Simulation summary

hydroxylated α-cristobalite SiO$_2$(101) (single silanols, 4.9 OH/nm²), band of the antisymmetric deformation of CH3 bonded to Si (6 modes per cell) at the reacting site before the step O-SiMe3* + ZnEt2 → O-ZnEt* + SiMe3Et (earlier: SiMe3(NMe2) binds at O-H and loses NMe2 as HNMe2), lateral cell size 1.6 nm² / DFT-PBEsol (remark: not checked against measurements; rough, from few k-points) / infrared intensity (per cell, summed over both in-plane directions): 6.4 km/mol